Calculated properties

DFT-HSE06 gives Ta on Al's site in Al2SbAs in P-4m2 (an ordered alloy) (remark: a charge may not be stable) a q_max (stable charge states) of 2 e.
DFT-HSE06 predicts that the Mo_C defect in silicon carbodiimide nitride (Si2CN4) in Aea2, #41 (remark: a further charge may be stable) has a q_max (stable charge states) of 2 e.
DFT-HSE06 gives the Er_Zn defect in MgSe2Zn in P-4m2, #115 (ordered alloy) (remark: this method missed its lab check) a q_max (stable charge states) of 1 e and a lowest stable net charge of 0.00 e.
r2SCAN+rVV10 with HSE06 band edges gives the Pd_i defect in rhombohedral bismuth selenide in R-3m, #166 (remark: a lower state may be missing; a further charge may be stable; a charge may not be stable; this method missed its lab check) a q_max (stable charge states) of 2 e.
r2SCAN+rVV10 with HSE06 band edges predicts that the Cu_In defect in indium phosphide (InP) (remark: a charge may not be stable; this method missed its lab check) has a q_max (stable charge states) of 0.00 e.
r2SCAN with HSE06 band edges predicts that W on Ga's site in Ga3AlP4 in P-43m (an ordered alloy) has a q_max (stable charge states) of 1 e and a lowest stable net charge of -1 e.
r2SCAN with HSE06 band edges predicts that the Li_Y defect in Al3N4Y in Cm, #8 (ordered alloy) has a q_max (stable charge states) of 2 e and a lowest stable net charge of -2 e.
DD-RSH-CAM gives the Pt_Ge defect in rutile germanium dioxide a q_max (stable charge states) of 2 e and a lowest stable net charge of 0.00 e.